{"formula": "Li5YS4", "sg": "#71", "case": "(121) facet", "xc": "r2SCAN", "specific surface energy [J m⁻²]": 0.45}
{"formula": "LiGeSbTe3", "sg": "P3m1", "case": "(10-13) surface", "xc": "r2SCAN", "specific surface energy [J m⁻²]": 0.23}
{"formula": "ordered Mg0.8Cd0.2Se", "sg": "#36", "case": "(110) facet", "xc": "r2SCAN", "specific surface energy [J m⁻²]": 0.47}
{"formula": "GeSe2", "sg": "#164", "case": "(01-13) facet", "xc": "r2SCAN+rVV10", "specific surface energy [J m⁻²]": 0.18}